Computed values

alpha-Al2O3 [R-3c], interstitial iron atom, charge -1, spin 1/2, about C1 symmetry, nucleus: Al with 6 O at 1.84 to 1.98 Å and 1 Fe at 2.26 Å, 2.26 Å from the atom with the most spin | HSE06 hybrid DFT (remark: this charge is never the stable one) | ²⁷Al quadrupolar coupling constant -8.86 MHz | nuclear quadrupole coupling asymmetry η 0.50 | Voronoi atomic spin population ρ 0.003 electrons | s-projected spin magnetization within the atom's PAW sphere -0.002 electrons | p-orbital spin population in the atom's PAW sphere -0.002 electrons
wurtzite AlN [P63mc], hydrogen–vacancy complex (H_i–V_N), charge -1, spin 1/2, about C1 symmetry, nucleus: Al with 4 N at 1.87 to 1.89 Å, 3.08 Å from the atom with the most spin | PBEsol on HSE06 geometries | ²⁷Al quadrupolar coupling constant 0.96 MHz | Voronoi atomic spin population ρ 0.010 electrons